Compound, Space group, System, Theory, Result
Ba3GeTe5, No. 62, temperature: 300, Boltzmann equation in r²SCAN+rVV10, "orientation-averaged phonon thermal conductivity at 300 K from r²SCAN Boltzmann transport calculations 0.29 W/m-K; κ_lat along the lowest-conductivity axis (T = 300 K, BTE, r²SCAN) 0.28 W/m-K; κph anisotropy ratio (max/min, 300 K, r2SCAN-BTE) 1.08; mean relative phonon linewidth at 300 K (dispersion-corrected r2SCAN) 7.0 %; coherence fraction κC/(κP + κC) at 300 K in vdW-corrected r2SCAN 56 %"
Al9Co3Y2, No. 15, -, DFT-r2SCAN, shear modulus of elasticity 85 GPa; tensile modulus 206 GPa